First-principles data

## NbAl3 [I4/mmm], Au on Nb's site, rich limits set by the pure elements or spontaneous vacancies, ignoring other compounds
PBEsol on r²SCAN geometries results
remark: not checked against measurements
heat of solution of bulk gold at the Nb-rich limit: 1.77 eV
heat of solution of bulk gold at the Al-rich limit: 0.07 eV

## HfO2 [Pca21], Al on Hf's site next to interstitial H, charge -1, spin 1/2, about C1 symmetry, nucleus: Hf with 7 O at 2.05 to 2.44 Å, with the most spin
DD-PBE0 on HSE06 geometries results
remark: this charge is never the stable one; the electron may be partly the host's own
spin density integrated over the atom's Voronoi cell: 0.280 electrons

## bare Ru(0001), band of the antisymmetric Pt-C stretch of CH3 bonded to Pt (2 modes per cell) at the reacting site after the step Pt(MeCp)Me3 → C9H15Pt* + H* (Pt(MeCp)Me3 dissociates at a C-H bond of the ring's methyl), 1.0 nm² cell
rev-vdW-DF2 results
remark: the product may have lower forms
bond length averaged over the stretching bonds: 2.052 angstrom

## F diffusion along the Σ11 (113)[1-10] symmetric tilt grain boundary in fcc Rh
DFT-PBEsol results
remark: the same calculation in r2SCAN missed its lab check
activation energy for diffusion along [1-10] (including any defect formation energy): 1.60 eV
activation energy for diffusion along [33-2] (including any defect formation energy): 2.27 eV
activation energy in the easiest direction minus the bulk value: -0.87 eV
Ea,gb(min) − Ea,bulk + ΔE_seg: -1.66 eV

## clean Ge(001)-2×1, reaction BH3(g) → BH2* + H* (dissociative adsorption; BH2 goes to the Ge atom and H to the Sn atom) at neighbouring atoms of two dimers in one row (bare Ge and bare Sn), 2.56 nm² cell
r²SCAN+rVV10 results
remark: this method missed its lab check on barriers
forward reaction barrier from the adsorbed state: 0.94 eV
ΔE‡ measured from the infinitely separated reactants: -0.54 eV

## α-Al2O3 [R-3c], Ca on Al's site next to Ge on Al's site, charge +2, spin 1, about C1 symmetry, nucleus: O with 4 Al at 1.87 to 2.19 Å and 1 O at 2.14 Å, with the most spin
PBEsol on HSE06 geometries results
¹⁷O hyperfine coupling (Axx + Ayy + Azz)/3: -16.5 MHz
¹⁷O anisotropic HFCC A_aniso (A∥ = A_iso + 2A_aniso): -33.5 MHz
electric quadrupole interaction constant eQV_zz/h of O-17: -6.50 MHz
spin density integrated over the atom's Voronoi cell: 0.417 electrons

## amorphous mixed oxide of indium, gallium and zinc in the atomic proportions 2:1:2, Zn atom (bonded to 4 O; 2.56 Å from the defect) at interstitial H (charge +1; as a hydroxyl; nearest metals Zn at 2.5 Å, Zn at 2.6 Å, In at 2.8 Å, In at 2.8 Å and In at 3.2 Å)
LAK on r²SCAN geometries results
remark: such values missed their lab check; a learned potential made the glass; includes a lasting rearrangement of the glass
QCC C_Q for Zn-67: 28.0 MHz

## rutile SnO2 [P42/mnm], vacancy of O, net spin 1 μB at charge +1 and 0 μB at charge 0
HISS results
remark: this method missed its lab check
(0/+) level relative to the valence band maximum: 3.26 eV
donor ionization energy (0/+): 0.79 eV

## Sn-doped InAlP2 (P-4m2, 1.4×10²¹ cm⁻³, 12.5% of In sites substituted), periodically doped ordered alloy, neutral dopants in the -42m-symmetric configuration, cell held at the pristine r2SCAN size and shape
DFT-r2SCAN results
remark: not checked against measurements; the moment in the relaxation may come from a coarse k-mesh
net magnetic moment per dopant: 0.64 μ_B

## (111) surface of cubic bixbyite Y2O3, initially clean, after substitution of 2 Br for each of 6.2 O atoms per nm², reaction O(surface) + 2 HBr(g) → 2 Br(surface) + H2O(g), lateral cell area of 1.94 nm²
(RPA+rSE)@PBEsol//r²SCAN+rVV10 results
remark: not checked against measurements; a rebuilt layer, which a real surface needn't reach; rSE may overbind here
average reaction energy from zero to this coverage: -1.95 eV

## monoclinic (P21/c) HfO2 with Al on 6.25% of the cation sites and H on 3.12% of the anion sites, stress-free, one quasi-random Hf30Al2O62H2 cell
r²SCAN+rVV10 results
mean Born effective charge on Al atoms: 3.37 e
mean Born effective charge on Hf atoms: 5.08 e
mean Born effective charge on O atoms: -2.54 e
mean Born effective charge on H atoms: -0.87 e

## a-In-Ga-O (cation ratio In:Ga = 1:5), O atom (bonded to 1 In and 2 Ga; 2.38 Å from the defect) at interstitial H (charge -1; as H on metal; nearest metals Ga at 1.5 Å, In at 2.5 Å, Ga at 2.8 Å, Ga at 2.9 Å and Ga at 3.2 Å)
DFT-r2SCAN results
remark: not checked against measurements; a learned potential made the glass; usually not the lowest form at this charge; without the cell's charged background, about 0.2 eV higher per unit of positive charge; with the core hole its sign may differ
O 1s XPS binding energy shift (initial-state approximation) referenced to the mean of all O sites in the defect-free film: -0.11 eV
initial-state oxygen 1s core-electron binding energy minus that of the same atom without the defect: -0.10 eV

## Si dangling bond backed by two Si and one O, with the dangling-bond Si swapped for As, near the HfO2 interface on Si(001), distance from interface 1 0.5 Å, within Si, upper (001) face adjoining HfO2
DFT-r2SCAN results
remark: one site in one model; a metastable level in HSE06; the same calculation in HSE06 missed its lab check
(0/-1) charge transition level above the Si VBM: 0.57 eV
(-1/-2) charge transition level above the Si VBM: 0.65 eV

## Pd2Si [P-62m], antimony in an interstitial position (Sb_i)
PBEsol on r²SCAN geometries results
remark: not checked against measurements; a lower, disordered structure isn't counted
dissolution energy of Sb, referenced to bulk Sb: 1.23 eV

## CH3OH* dissociation to CH3O* + H* on CH2CHCH2/Ir(111) with 2.9 CH2CHCH2 species/nm², simulation cell of 1.03 nm² in the surface plane
rev-vdW-DF2 results
remark: this method missed its lab check on clean surfaces' barriers
activation energy from the adsorbed reactant: 0.54 eV
reverse Ea relative to isolated adsorbed products: 0.64 eV

## interfacial Ag in the Rh(111)/Si3N4(0001) coincidence interface (beta polymorph of Si3N4), substituting for Rh 1.1 Å from the interface plane, one solute atom per 1.56 nm², matched at 25:3 surface cells, rotated by 30°, Si3N4 strained by 2% and 2%
DFT-r2SCAN results
remark: not checked against measurements; an idealized interface, with no sites tried inside the Si3N4
impurity segregation energy with respect to the substitutional position in bulk Rh (negative = attractive): -0.76 eV

## a-In-Ga-O (cation ratio In:Ga = 1:2), metal with a share of the trapped electrons at interstitial H (charge -1; with two electrons trapped on metals)
LAK ΔSCF on r²SCAN geometries results
remark: not checked against measurements; a learned potential made the glass; some sites may ionize in a larger cell; some sites aren't minima in HSE06; most sites include a lasting rearrangement of the glass; most sites are probably less stable than at charge +1
1σ width of the In 3d core-level shift (CLS) distribution for the 40 sites where that species is In: 0.26 eV

## the gas-phase reaction TaH(OMe)4 → Ta(OMe)3 + MeOH
PBE0-D3(BJ) results
remark: not checked against measurements
ΔS(298 K, 1 bar) for the reaction: 193 J/(mol K)

## a-In-Zn-O (cation ratio In:Zn = 1:5), Zn atom (bonded to 4 O; 3.21 Å from the defect) at an O vacancy (charge 0; the missing O was bonded to 2 In and 2 Zn; nearest metals In at 1.7 Å, Zn at 1.9 Å, Zn at 2.1 Å, In at 2.9 Å and Zn at 3.2 Å)
DFT-r2SCAN results
remark: not checked against measurements; a learned potential made the glass; it may ionize in a larger cell; with the core hole its sign may differ
Zn 1s XPS binding energy shift (initial-state approximation) referenced to the mean of all Zn sites in the defect-free film: 0.25 eV
initial-state zinc 1s core-electron binding energy minus that of the same atom without the defect: -0.24 eV

## IrO2 [P42/mnm], rutile-type lattice, shear plane (110), shear direction [001], with relaxation of all other stresses
DFT-r2SCAN results
E_strain at shear strain γ = 21%: 166.0 meV atom⁻¹
E_strain at shear strain γ = 24.5%: 223.9 meV atom⁻¹
E_strain at shear strain γ = 28%: 289.9 meV atom⁻¹

## a regular Si-O bond near the interface of HfO2/SiO2 on Si(110), 1.0 Å into the amorphous SiO2 from interface 1, the upper (110) face of Si against SiO2, total charge 0, reaction: among the atoms of Si-O + H2O, a step that breaks O-H and forms O-H, O-Hf and Si-O
HSE06 + transition-state theory with a kT/h prefactor results
remark: one path at one site in one model; a more direct path may be much lower; an end point may not be fully relaxed; may include a change elsewhere in the stack; not checked against measurements
lg(kf/s⁻¹), ZPE-corrected, at 125 °C: 5.7
lg(kf/s⁻¹), ZPE-corrected, at 400 °C: 8.8
log10 of the ZPE-corrected reverse rate constant in s⁻¹ at 125 °C: 10.0
log10 of the ZPE-corrected reverse rate constant in s⁻¹ at 400 °C: 11.4

## a-In-Zn-O (cation ratio In:Zn = 1:1), In atom (bonded to 5 O; 3.54 Å from the defect) at interstitial H (charge -1; as H on metal; nearest metals In at 1.9 Å, Zn at 2.0 Å, In at 2.2 Å, In at 3.0 Å and In at 3.4 Å)
DFT-r2SCAN results
remark: such values missed their lab check, which had only other elements; a learned potential made the glass; usually not the lowest form at this charge; includes a lasting rearrangement of the glass
quadrupole coupling constant C_Q of ¹¹⁵In: -302 MHz
EFG asymmetry parameter η: 0.52

## α-quartz SiO2 [P3221], vacancy–carbon defect pair (VO–CSi), spin-polarized, total moment 1 μB at charge state +1 and 0 μB at charge state 0, not the lowest-energy structure but a metastable one at charge state +1
HISS results
remark: one charge is never the lowest (negative U)
generalised configuration coordinate offset ΔQ between the +1 and 0 charge states: 11.34 amu^½ Å
largest single-atom relaxation between charge states +1 and 0: 0.98 angstrom

## H/Si(111), reaction SnCl2(g) + H* → SnHCl2* (insertion in a surface bond) at a surface Si atom, periodic cell with a 1.15 nm² cross section
transition-state theory on HSE06-D3(BJ)//r²SCAN+rVV10 with a CCSD(T) cluster correction results
remark: not checked against measurements
base-10 log of the elementary-step rate constant, in s⁻¹, from the adsorbed initial state at 800 °C: 5.0
base-10 log of the elementary-step rate constant, in s⁻¹, from the adsorbed initial state at 1000 °C: 6.2